a regular Si-O bond near the interface of amorphous HfO2 on amorphous SiO2 (model 2), 0.7 Å into the amorphous SiO2 from interface 1, total charge 0, reaction: Si-O + H2 → Si-H + H-O; r²SCAN+rVV10 (remark: one path at one site in one model; an end point may not be fully relaxed; may include a change elsewhere in the stack; not checked against measurements); energy of the initial state relative to the neutral site alone and H2 in the gas -0.15 eV; energy of the transition state relative to the neutral site alone and H2 in the gas 2.52 eV; energy of the final state relative to the neutral site alone and H2 in the gas 1.89 eV
amorphous GaZnO_x (Ga/Zn = 1/1), O atom (bonded to 1 Ga and 2 Zn; 3.39 Å from the defect) at interstitial H (charge +1; as a hydroxyl; nearest metals Ga at 2.4 Å, Zn at 2.6 Å, Ga at 3.2 Å, Zn at 3.4 Å and Zn at 3.6 Å); HSE06 on r²SCAN geometries (remark: such values missed their lab check; a learned potential made the glass; includes a lasting rearrangement of the glass); quadrupole coupling C_Q of ¹⁷O 4.14 MHz
W on Ga's site near the interface of amorphous HfO2 on amorphous InGaZnO4, 1.4 Å into the amorphous InGaZnO4 from interface 1; HISS (remark: one site in one model; shallow levels aren't counted; includes a wider rearrangement of the stack); stable charge across the gap of amorphous InGaZnO4 3 e
monoclinic zirconium(IV) oxide (P2₁/c, No. 14), interstitial F adjacent to a Ti-on-Zr substitution, charge -1, atom: F with 3 Zr at 2.22 to 2.34 Å and 6 O at 2.29 to 2.63 Å, part of the defect; HSE06 ΔSCF on r²SCAN geometries (remark: such values missed their lab check, which had only other elements); core-level F 1s binding-energy shift (relative to F on O's site at charge +1) -1.86 eV
C–SiI bond scission in cyclo[CH(SiI)CHCHCHCH]* giving (Cp)* + SiI* on Mo/Si-terminated tetragonal MoSi₂(110); RPBE//rev-vdW-DF2 (remark: the saddle has no imaginary mode on a rigid slab; the barrier may be too low, as DFT didn't follow the whole path; a much lower path may exist); activation barrier from the adsorbed reactant 0.76 eV
subsurface O interstitial at the Sc-terminated ScSi(010) surface, axes c < a < b, the most weakly bound atom of an adsorbed layer of 10.3 O atoms/nm² (6 per cell), with the others left on the surface, most stable site 2.15 to 4.3 Å deep; rev-vdW-DF2 (remark: a whole plane shifted sideways, so it may depend on the slab's size); largest displacement of a host atom (in the cell, from all its O atoms together) 0.95 Å; strain energy of the host lattice (in the cell, from all its O atoms together) 3.29 eV
α-cristobalite SiO₂(101) at a single-silanol coverage of 4.9 groups/nm², etch step (*NH)2(*O)SiF + HF(g) + HF(g) → (*NH)2SiF2 + *OH + HF(g) (HF breaking the Si-O back bond, with a second HF as the proton's relay; NH in place of two of the site's O neighbours), in-plane cell area of 1.63 nm²; HSE06-D3(BJ)//r²SCAN+rVV10 with a CCSD(T) cluster correction (remark: not checked against measurements); co-adsorption energy of both molecules before reaction (negative if bound) -1.28 eV; reaction energy (from the separated reactants to the separated products) 0.03 eV; reaction energy (from the separated reactants to the adsorbed products, before desorption) -0.43 eV
a-In–Ga–Zn–O with cation ratio In:Ga:Zn = 1:3:6, mean spectrum of 64 random O atoms, defects: none, broadening: 1 eV, energy calibration: ZnO peak (expt.); r²SCAN with a full core hole (remark: not checked against measurements; a learned potential made the glass); peak cross-section of the O K-edge absorption (the only peak) 0.99 Mb